BiPO₄ (Cmcm), at 12 GPa by PBEsol → unit-cell parameter a 6.779 Å, b lattice parameter 6.147 Å, cell length c 6.931 Å, mass density 6.991 g/cc, avg. NN distance rNN 1.663 Å, distance from phosphorus to the closest atom in its first coordination shell 1.536 Å; vs experiment: BiPO4 (P21/m) at ambient pressure: density 6.323 g/cm³
WMoSe4, sheet by r2SCAN → IP 5.22 eV
ordered Cd₀.₇₅Zn₀.₂₅Te₀.₅Se₀.₅ (Cmm2), -0.5% biaxial strain in the (010) plane by PBE → maximum distance from Se to its first-shell neighbors 2.718 Å, strain perpendicular to the (010) plane 0.441 %
Co₄GaAlO₇ (P6₃/mmc) by PBE+U → highest spin moment of any atom 2.670 μB